First-principles data

## C9H16O4 (space group C2/c)
r2SCAN+rVV10 results
mean Bader charge on carbon atoms: 0.39 e
mean Bader charge on hydrogen atoms: 0.09 e
mean Bader charge on oxygen atoms: -1.25 e

## Li$_{4}$GeO$_{4}$ (space group Cmcm)
hybrid DFT (HSE06) results
calculated energy gap: 6.19 eV

## Sr8CuW3O18 (space group P-1)
r2SCAN+U results
V/N: 14.2 Å3/atom

## NpNaRb$_{2}$Se$_{4}$ (space group P2/m)
r2SCAN+rVV10 results
Np–Se nearest-neighbor distance: 2.66 angstrom
Na–Se nearest-neighbor distance: 2.98 angstrom
Rb–Se nearest-neighbor distance: 3.31 angstrom

## Ir$_{4}$La$_{2}$GeP$_{3}$ (space group P-4m2)
DFT (r2SCAN) results
mean Bader charge on lanthanum atoms: 1.59 e
mean Bader charge on iridium atoms: -0.70 e
mean Bader charge on germanium atoms: 0.39 e
mean Bader charge on phosphorus atoms: -0.26 e

## DyTlS$_{2}$ (space group R-3m)
r2SCAN+rVV10 results
electron effective mass m*: 1.00 m0

## Ti$_{15}$Si$_{9}$C (space group P6$_{3}$mc)
DFT (r2SCAN) results
mean Bader charge on titanium atoms: 1.21 e
mean Bader charge on silicon atoms: -1.79 e
mean Bader charge on carbon atoms: -1.99 e

## CoTa2F12 (space group P-1)
r2SCAN+U+rVV10 results
V/N: 13.1 Å3/atom

## SmYS2I2 (space group Pmm2)
r2SCAN+rVV10 results
remark: 4f levels left out
energy above the hull (EAH): 18 meV per atom
mass density: 4.42 g/cc
formation enthalpy with spin-orbit coupling: -2.053 eV/atom

## V$_{4}$Zn$_{2}$O$_{9}$ (space group P-1)
r2SCAN+U results
V–O nearest-neighbor distance: 1.74 angstrom
Zn–O nearest-neighbor distance: 2.00 angstrom

## Al$_{3}$Ru$_{4}$Mo (space group P4/mmm)
DFT (r2SCAN) results
remark: metallic, and in good metals electrons carry most of the heat
electronic thermal conductivity from the Wiedemann–Franz law at 300 K: 67 W m⁻¹ K⁻¹
B/G: 1.96
longitudinal elastic wave velocity (v$_{l}$): 6.82 km s⁻¹
speed of sound (transverse waves): 3.76 km s⁻¹
average sound speed v$_{avg}$: 4.19 km s⁻¹
Debye temp.: 522 K
minimum phonon thermal conductivity: 1.4 W m⁻¹ K⁻¹

## C$_{11}$H$_{11}$BrN$_{2}$O$_{2}$S (space group P-1)
r2SCAN+rVV10 results
ΔE$_{f}$: -0.12 eV/atom

## ThGaBaN$_{3}$ (space group P2$_{1}$/m)
DFT (r2SCAN) results
energy above the hull (EAH): 80 meV per atom
cohesive energy (E$_{coh}$): 5.28 eV/atom
mass density: 7.04 g/cc
formation enthalpy with spin-orbit coupling: -1.088 eV/atom

## IrRhY$_{2}$Ge$_{2}$ (space group Pmc2$_{1}$)
DFT (r2SCAN) results
Y 4d orbital occupancy per atom: 2.1
Y 4d-band center vs. E$_{F}$ (occupied states): -2.60 eV
Rh 4d orbital occupancy per atom: 8.4
Rh 4d-band center vs. E$_{F}$ (occupied states): -2.66 eV
Ir 5d orbital occupancy per atom: 8.0
Ir 5d-band center vs. E$_{F}$ (occupied states): -2.92 eV

## La6Zn5 (space group Immm)
DFT (r2SCAN) results
La–Zn nearest-neighbor distance: 3.18 angstrom

## Pu$_{3}$NpK$_{4}$S$_{8}$ (space group R-3m)
r2SCAN+rVV10 results
average volume of potassium atoms by Bader partitioning: 21.0 Å^3
average volume of neptunium atoms by Bader partitioning: 21.2 Å^3
average volume of plutonium atoms by Bader partitioning: 20.9 Å^3
average volume of sulfur atoms by Bader partitioning: 32.7 Å^3